Computed values

crystal & space group & system & functional & remark & substitutional energy [eV] \\
\hline
Hf$_3$C$_2$N & I4/mmm & Zr atom occupying a Hf lattice site (ZrHf) (next to 2 C and 4 N), 1 in every 15 substituted & DFT-PBE & doubtful: it includes the strain energy of another functional's geometry & 0.1 \\
Al$_4$Ga$_3$As$_7$ & Cm & Zn atom occupying a Ga lattice site (ZnGa) (site 2 of 3), 1 in every 9 substituted & DFT-PBEsol & doubtful: it includes the strain energy of another functional's geometry & 0.8 \\
SnMo$_6$S$_8$ & R$\bar{3}$ & Br atom occupying a S lattice site (BrS) (3-fold site), 1 in every 16 substituted & DFT-r2SCAN & - & 0.2 \\
InF3 & R-3c & Cd substituting for In, 1 in 8 & DFT-PBE & - & 4.3 \\
ZnS (zinc(II) sulfide) & R3m & P atom occupying a S lattice site (PS), (111)-oriented, in-plane biaxial strain of -1%, 1 of 16 sites doped & DFT-PBEsol & - & 2.4 \\
GeSi$_2$C$_2$Sn & Cm & Sb atom occupying a Si lattice site (SbSi), 1 in every 10 substituted & DFT-PBE & doubtful: it includes the strain energy of another functional's geometry & 2.5 \\
Ti$_3$Hf & P4/mmm & Mo atom occupying a Hf lattice site (MoHf), 1 in every 8 substituted & DFT-r2SCAN & - & 0.2 \\
Pd$_2$TiZrSi$_4$ & Pm & Bi atom occupying a Si lattice site (BiSi) (site 1 of 4), 1 in every 16 substituted & DFT-PBE & doubtful: it includes the strain energy of another functional's geometry & 2.1 \\
TiZr$_2$HfN$_4$ & P2/m & Mo atom occupying a Zr lattice site (MoZr) (site 2 of 2), 1 in every 8 substituted & MACE-MPA-0 (machine-learned potential) & - & 2.6 \\
GeSiO$_4$ & C222$_1$ & In atom occupying a Ge lattice site (InGe), 1 in every 4 substituted & DFT-PBEsol & - & 3.5 \\
B1 lead monoselenide & - & P atom occupying a Se lattice site (PSe), 1 in every 16 substituted & DFT-PBE & - & 1.9 \\
AlN (aluminium nitride) & F$\bar{4}$3m & P atom occupying a N lattice site (PN), 1 in every 27 substituted & SevenNet-0+D3(BJ) (machine-learned potential) & - & 4.5 \\